{"formula": "TiNbC", "sg": "P-3m1, no. 164", "case": "P-3m1 order with 12% unlike pairs", "xc": "SOGGA11", "density of states within about 0.4 eV of the Fermi energy [states/eV per atom]": 0.783}
{"formula": "YGe3", "sg": "I4/mmm, no. 139", "case": "on the lattice of YSi3", "xc": "GGA-PBEsol", "remark": "doubtful", "density of states within about 0.4 eV of the Fermi energy [states/eV per atom]": 0.406}
{"formula": "Nb5WC3N3", "sg": "P3m1", "case": "-2.25% biaxial strain in the (10-10) plane", "xc": "GGA-PBEsol", "density of states within about 0.4 eV of the Fermi energy [states/eV per atom]": 0.366, "strain energy per atom [meV atom⁻¹]": 25.68, "half-trace of the in-plane stress tensor (compression negative) [GPa]": -17.23}
{"formula": "titanium ditelluride", "sg": "Pa-3, no. 205", "xc": "r²SCAN", "density of states within about 0.4 eV of the Fermi energy [states/eV per atom]": 0.518, "degree of spin polarisation around E_F [%]": 33.74, "maximum spin magnetic moment on a single atom [μ_B]": 1.196}
{"formula": "Cu4Cd3SnBi4", "sg": "P-43m, no. 215", "xc": "HSE", "density of states within about 0.4 eV of the Fermi energy [states/eV per atom]": 0.278}
{"formula": "LaZnSb", "sg": "P63/mmc, no. 194", "xc": "r2SCAN+SOC", "density of states within about 0.4 eV of the Fermi energy [states/eV per atom]": 0.465}
{"formula": "HfVPt2Se8", "sg": "P2/m, no. 10", "case": "spins ferromagnetic", "xc": "rev-vdW-DF2", "density of states within about 0.4 eV of the Fermi energy [states/eV per atom]": 0.427, "degree of spin polarisation around E_F [%]": 43.84, "maximum spin magnetic moment on a single atom [μ_B]": 1.296}
{"formula": "Co2AlSi", "sg": "Fm-3m, no. 225", "case": "spins alternating (001) planes", "xc": "HSEsol", "density of states within about 0.4 eV of the Fermi energy [states/eV per atom]": 0.177, "maximum spin magnetic moment on a single atom [μ_B]": 1.013, "total energy with respect to the ferromagnetically initialised solution [meV per Co atom]": 62.59}